Relaxed structures from a DFT study of Al(CH3)Cl adsorbed on Al/Cu-terminated θ-CuAl2(101)

They can include metastable forms and reference structures, such as a clean host or a free molecule. Learned potentials proposed many of the starting structures, and made any amorphous part.

A slab (Al49CClCu24H3), relaxed in rev-vdW-DF2 with the first 30 atoms held:
78
Lattice="12.0884 0 0 -3.0221 11.6434 0 0 0 22.5" pbc="T T F"
Al 3.979 2.763 6
Al 10.023 2.763 6
Al 0.957 6.644 6
Al 7.001 6.644 6
Al -2.065 10.525 6
Al 3.979 10.525 6
Cu 0 1.254 6.348
Cu 6.044 1.254 6.348
Cu 3.022 5.135 6.348
Cu 9.066 5.135 6.348
Cu 0 9.016 6.348
Cu 6.044 9.016 6.348
Al 0.957 3.626 6.696
Al 7.001 3.626 6.696
Al 3.979 7.507 6.696
Al 10.023 7.507 6.696
Al 0.957 11.388 6.696
Al 7.001 11.388 6.696
Al 2.065 1.235 7.896
Al 8.11 1.235 7.896
Al -0.957 5.116 7.896
Al 5.088 5.116 7.896
Al 2.065 8.997 7.896
Al 8.11 8.997 7.896
Cu 3.022 3.607 8.244
Cu 9.066 3.607 8.244
Cu 0 7.488 8.244
Cu 6.044 7.488 8.244
Cu 3.022 11.369 8.244
Cu 9.066 11.369 8.244
Al 5.067 2.071 8.59
Al 11.106 2.074 8.578
Al 2.04 5.965 8.588
Al 8.102 5.972 8.601
Al -0.967 9.849 8.589
Al 5.068 9.842 8.587
Al 0.964 3.564 9.733
Al 6.992 3.57 9.734
Al 7.011 11.32 9.74
Al 3.992 7.446 9.758
Al 10.045 7.469 9.756
Al 0.973 11.329 9.765
Cu 3.024 2.045 10.147
Cu 6.026 5.925 10.138
Cu 3.013 9.804 10.146
Cu 9.047 2.055 10.165
Cu -0.025 5.925 10.153
Cu 9.056 9.806 10.15
Al 1.003 0.477 10.503
Al 6.998 0.512 10.529
Al 4.003 4.366 10.506
Al 10.017 4.386 10.462
Al 0.963 8.255 10.518
Al 7.01 8.257 10.504
Al 11.118 1.964 11.573
Al 2.035 5.872 11.616
Al -0.985 9.766 11.643
Al 5.043 9.758 11.649
Al 5.092 2.011 11.679
Al 8.035 5.868 11.669
Cu 3.071 0.436 12.046
Cu 9.082 0.427 11.998
Cu 0.029 4.281 12.006
Cu 6.068 4.302 12.024
Cu 3.05 8.179 12.033
Cu 9.085 8.193 12.031
Al 1.713 2.534 12.331
Al -1.4 6.366 12.305
Al 1.684 10.282 12.344
Al 7.697 10.285 12.337
Al 7.885 2.707 12.374
Al 4.691 6.386 12.352
Al -0.944 4.35 14.17
Cl 9.151 3.304 14.509
C -0.099 4.467 15.93
H 0.861 5.001 15.868
H 0.093 3.461 16.335
H -0.747 4.996 16.646

A slab (Al49CClCu24H3), relaxed in rev-vdW-DF2 with the first 30 atoms held:
78
Lattice="12.0884 0 0 -3.0221 11.6434 0 0 0 22.5" pbc="T T F"
Al 3.979 2.763 6
Al 10.023 2.763 6
Al 0.957 6.644 6
Al 7.001 6.644 6
Al -2.065 10.525 6
Al 3.979 10.525 6
Cu 0 1.254 6.348
Cu 6.044 1.254 6.348
Cu 3.022 5.135 6.348
Cu 9.066 5.135 6.348
Cu 0 9.016 6.348
Cu 6.044 9.016 6.348
Al 0.957 3.626 6.696
Al 7.001 3.626 6.696
Al 3.979 7.507 6.696
Al 10.023 7.507 6.696
Al 0.957 11.388 6.696
Al 7.001 11.388 6.696
Al 2.065 1.235 7.896
Al 8.11 1.235 7.896
Al -0.957 5.116 7.896
Al 5.088 5.116 7.896
Al 2.065 8.997 7.896
Al 8.11 8.997 7.896
Cu 3.022 3.607 8.244
Cu 9.066 3.607 8.244
Cu 0 7.488 8.244
Cu 6.044 7.488 8.244
Cu 3.022 11.369 8.244
Cu 9.066 11.369 8.244
Al 5.054 2.076 8.591
Al 11.126 2.077 8.606
Al 2.057 5.977 8.568
Al 8.088 5.966 8.583
Al -0.987 9.84 8.571
Al 5.073 9.848 8.592
Al 0.964 3.606 9.739
Al 10.032 7.457 9.748
Al 0.97 11.309 9.718
Al 7.01 3.561 9.751
Al 4.002 7.448 9.763
Al 7.014 11.319 9.766
Cu 9.053 2.042 10.149
Cu -0.03 5.931 10.12
Cu 6.043 5.918 10.143
Cu 3.011 9.796 10.143
Cu 2.994 2.055 10.184
Cu 9.046 9.792 10.153
Al 0.951 0.46 10.506
Al 7.024 0.475 10.503
Al 4.016 4.367 10.485
Al 10.026 4.383 10.487
Al 7.008 8.246 10.507
Al 0.956 8.253 10.505
Al 2.049 5.901 11.533
Al 5.059 1.972 11.624
Al 11.078 2 11.641
Al -1.007 9.726 11.648
Al 8.05 5.864 11.659
Al 5.044 9.755 11.656
Cu 3.052 0.365 11.956
Cu 9.094 0.421 12.038
Cu 0.012 4.338 12.025
Cu 6.063 4.29 12.031
Cu 3.053 8.183 12.036
Cu 9.077 8.172 12.041
Al 1.627 2.483 12.277
Al 7.705 2.504 12.343
Al -1.398 6.363 12.336
Al 1.663 10.253 12.339
Al 4.69 6.378 12.351
Al 7.695 10.258 12.351
Al 1.15 4.946 14.006
Cl 2.308 2.956 14.508
H 0.855 7.041 15.448
C 1.205 6.016 15.641
H 2.231 6.067 16.037
H 0.562 5.571 16.416

A slab (Al49CClCu24H3), relaxed in rev-vdW-DF2 with the first 30 atoms held:
78
Lattice="12.0884 0 0 -3.0221 11.6434 0 0 0 22.5" pbc="T T F"
Al 3.979 2.763 6
Al 10.023 2.763 6
Al 0.957 6.644 6
Al 7.001 6.644 6
Al -2.065 10.525 6
Al 3.979 10.525 6
Cu 0 1.254 6.348
Cu 6.044 1.254 6.348
Cu 3.022 5.135 6.348
Cu 9.066 5.135 6.348
Cu 0 9.016 6.348
Cu 6.044 9.016 6.348
Al 0.957 3.626 6.696
Al 7.001 3.626 6.696
Al 3.979 7.507 6.696
Al 10.023 7.507 6.696
Al 0.957 11.388 6.696
Al 7.001 11.388 6.696
Al 2.065 1.235 7.896
Al 8.11 1.235 7.896
Al -0.957 5.116 7.896
Al 5.088 5.116 7.896
Al 2.065 8.997 7.896
Al 8.11 8.997 7.896
Cu 3.022 3.607 8.244
Cu 9.066 3.607 8.244
Cu 0 7.488 8.244
Cu 6.044 7.488 8.244
Cu 3.022 11.369 8.244
Cu 9.066 11.369 8.244
Al 5.072 2.082 8.592
Al 11.117 2.082 8.589
Al 2.045 5.963 8.59
Al 8.086 5.954 8.578
Al -0.975 9.847 8.585
Al 5.078 9.85 8.603
Al 10.025 7.446 9.731
Al 0.965 3.569 9.762
Al 7.014 3.556 9.763
Al 3.982 7.444 9.755
Al 0.97 11.326 9.753
Al 7.03 11.339 9.77
Cu 3.007 2.04 10.146
Cu 6.015 5.912 10.138
Cu 3.004 9.8 10.147
Cu 9.049 9.809 10.143
Cu 9.055 2.035 10.151
Cu -0.016 5.931 10.153
Al 0.961 0.487 10.522
Al 7.019 0.482 10.504
Al 3.982 4.367 10.509
Al 10.045 4.36 10.501
Al 6.999 8.243 10.475
Al 0.959 8.259 10.512
Al 5.05 1.988 11.646
Al 11.095 2.001 11.641
Al 8.056 5.851 11.59
Al -0.996 9.766 11.643
Al 2.02 5.873 11.656
Al 5.021 9.738 11.67
Cu 3.053 0.427 12.027
Cu 9.096 0.412 12.038
Cu 0.021 4.309 12.043
Cu 6.065 4.3 12.034
Cu 3.035 8.177 12.033
Cu 9.088 8.165 11.989
Al 1.665 2.519 12.347
Al -1.37 6.383 12.334
Al 4.681 6.391 12.344
Al 7.652 10.2 12.335
Al 7.701 2.498 12.35
Al 1.663 10.273 12.352
Al 9.008 8.646 14.329
Cl -1.536 9.968 15.062
H 7.287 6.95 15.208
C 8.045 7.6 15.671
H 8.743 6.966 16.241
H 7.539 8.265 16.39

A slab (Al49CClCu24H3), relaxed in rev-vdW-DF2 with the first 30 atoms held:
78
Lattice="12.0884 0 0 -3.0221 11.6434 0 0 0 22.5" pbc="T T F"
Al 3.979 2.763 6
Al 10.023 2.763 6
Al 0.957 6.644 6
Al 7.001 6.644 6
Al -2.065 10.525 6
Al 3.979 10.525 6
Cu 0 1.254 6.348
Cu 6.044 1.254 6.348
Cu 3.022 5.135 6.348
Cu 9.066 5.135 6.348
Cu 0 9.016 6.348
Cu 6.044 9.016 6.348
Al 0.957 3.626 6.696
Al 7.001 3.626 6.696
Al 3.979 7.507 6.696
Al 10.023 7.507 6.696
Al 0.957 11.388 6.696
Al 7.001 11.388 6.696
Al 2.065 1.235 7.896
Al 8.11 1.235 7.896
Al -0.957 5.116 7.896
Al 5.088 5.116 7.896
Al 2.065 8.997 7.896
Al 8.11 8.997 7.896
Cu 3.022 3.607 8.244
Cu 9.066 3.607 8.244
Cu 0 7.488 8.244
Cu 6.044 7.488 8.244
Cu 3.022 11.369 8.244
Cu 9.066 11.369 8.244
Al 5.077 2.098 8.578
Al 11.116 2.086 8.589
Al 2.041 5.96 8.575
Al 8.093 5.963 8.588
Al -0.981 9.831 8.584
Al 5.075 9.843 8.588
Al 4.001 7.426 9.727
Al 0.94 11.362 9.704
Al 0.972 3.581 9.751
Al 7.022 3.567 9.762
Al 10.036 7.435 9.764
Al 7.007 11.33 9.752
Cu 9.06 2.041 10.147
Cu 2.999 2.058 10.131
Cu 6.04 5.916 10.148
Cu 9.039 9.8 10.137
Cu -0.011 5.913 10.155
Cu 3.016 9.81 10.156
Al 0.943 0.513 10.46
Al 7.025 0.503 10.497
Al 3.99 4.371 10.508
Al 10.044 4.364 10.507
Al 0.973 8.23 10.51
Al 7.019 8.241 10.511
Al 5.055 1.993 11.63
Al -1.007 9.743 11.565
Al 5.063 9.756 11.637
Al 11.077 1.985 11.67
Al 2.027 5.86 11.651
Al 8.072 5.866 11.656
Cu 9.089 0.419 12.034
Cu 3.05 0.466 11.973
Cu 0.034 4.291 12.046
Cu 6.07 4.294 12.035
Cu 3.075 8.156 11.968
Cu 9.101 8.189 12.043
Al 1.644 2.475 12.34
Al 7.712 2.507 12.349
Al -1.369 6.371 12.348
Al 4.688 6.371 12.342
Al 1.701 10.315 12.274
Al 7.714 10.278 12.337
Al -0.478 11.31 14.077
Cl 1.447 10.147 14.689
H 0.325 0.019 15.305
C -1.723 11.23 15.579
H -1.879 10.187 15.896
H 1.697 0.148 16.439
